Calculated properties

We ran rVV10 on HfNbS2Te2 (Cm, monoclinic) (remark: doubtful: the average over energy may be far from the value at the Fermi level itself, and can even change the other way) and found that its density of states within about 0.4 eV of the Fermi level is 0.509 states/eV per atom.
When scandium pyrosilicate (P2_1/c, monoclinic) is calculated with r²SCAN, the energy of formation is -3.47 eV/atom.
We ran HSE on the Sb_Cd defect in NaCl-type cadmium monosulfide (25% Sb) and found that its calculated gap between filled and empty levels is 0.000 eV.
When Ag6NiRh2Au3 (Cmmm, orthorhombic) is calculated with MVS, the density of states within about 0.4 eV of the Fermi level is 0.717 states/eV per atom, the spin polarisation near the Fermi level is -52.78 % and the largest spin moment on one atom is 0.781 μB.
We ran rVV10 on a 2D sheet of Ga6Te4SeS (Cm, monoclinic) (1 layer) and found that its hole mass (harmonic mean over directions) is 0.504 m_e.
We ran r²SCAN on a slab cut parallel to the (110) plane of MgNbCo2 (about 9 Å thick) and found that its net moment is 0.34 μB/atom.
When K2SrBe2F8 (R-3m, rhombohedral) is calculated with r2SCAN+rVV10, the calculated widest gap near the Fermi level is 8.399 eV and the calculated gap between filled and empty levels is 8.399 eV.
When FeRh2Pt (I-4m2, tetragonal) is calculated with GGA-PBEsol, the calculated band gap is 0.00 eV.
When FrRb2Br3 (P-3m1, trigonal) is calculated with GGA-PBEsol, the volume is 43.0 Å³/atom.
When the (110) surface of Pt2Ni3 (I4/mmm) (7.6 Å film) is calculated with optB88-vdW (remark: doubtful), the net moment is 0.47 μB/atom.
We ran vdW-DF3-opt2 on the Ti_Y defect (site 1 of 2) in Y6AsN2S2 (C2/m, monoclinic) (1 in 24) (remark: doubtful: it includes the strain energy of another functional's geometry) and found that its substitution energy is 1.52 eV.
When the (100) surface plane of La3IrPt2 (C2/m, monoclinic) (6.9 Å film) is calculated with GAM, the work function is 3.22 eV.
We ran PET-OMat-S (machine-learned potential) on the (10-11) surface of Ta6Fe7 (R-3m) (4.1 Å film) and found that its surface energy is 2.89 J/m2.
We ran TASK on Bi2PoSe2 (R3m) and found that its mean electron mass is 0.16 m_e.
When Sn2Si3GeSe12 (P1, triclinic) is calculated with PET-MAD-S 1.6+D3(BJ) (machine-learned potential), the energy of formation is -0.40 eV/atom.
We ran r²SCAN on CrGaB2O6 (R-3, rhombohedral) and found that its lattice constant a is 4.586 Å and its lattice constant c is 14.25 Å.
When Al substituting for Si in MgNiSi (I4/mmm) (1 in 10) is calculated with HSE12s, the density of states within about 0.4 eV of the Fermi level is 0.316 states/eV per atom.
When Pb substituting for Ge (site 1 of 6) in GeS2 (Pc) (1 in 12) is calculated with DD-RSH-CAM, the calculated widest gap near the Fermi level is 3.091 eV and the calculated gap between filled and empty levels is 3.091 eV. In experiments on undoped GeS2 (amorphous), the optical gap is 3.15 eV.
When CoIr3Pt4Si4 (I-42m, tetragonal) is calculated with r²SCAN, the volume is 14.4 Å³/atom.
We ran TPSS on the As_Ge defect (site 2 of 7) in Sn2Si5Ge7 (P1, triclinic) (1 in 14) and found that its calculated widest gap near the Fermi level is 0.279 eV and its calculated gap between filled and empty levels is 0.000 eV.
We ran MACE-MPA-0 (machine-learned potential) on MnAgIn2SeS3 (Cm) and found that its volume is 25.8 Å³/atom.
When Zr2VS4Te2 (Cm, monoclinic) is calculated with HISS, the largest spin moment on one atom is 1.808 μB.
When monoclinic double perovskite Sr2ScNbO6 is calculated with HSE03, the calculated smallest direct gap is 4.402 eV.
We ran LAK on the (100) surface plane of Hg3STe2 (I-4m2, tetragonal) (4.5 Å film) and found that its calculated band gap is 1.04 eV.